Crystal	Space group	Theory	Remark	Mixing enthalpy with respect to R3̄m BaHfP₂ and R3̄m BaHfSb₂ [meV/atom]
BaHfSbP	Cm	LDA	doubtful: it includes the strain energy of another functional's geometry	30.42